Calculated properties

cubic Cu (Fm-3m), tantalum atoms randomly occupying copper lattice sites, 5.8 defects per 100 lattice sites
functional: r2SCAN on PBEsol geometries
rough share of the projected density of states at the Fermi level (on Cu): 76 %
rough share of the projected density of states at the Fermi level (on Ta): 24 %

Al (Fm-3m), randomly placed Mo atoms on Al sites, 12.0 per 100 lattice sites
functional: r2SCAN on PBEsol geometries
rough share of the projected density of states at the Fermi level (on Al): 33 %
rough share of the projected density of states at the Fermi level (on Mo): 67 %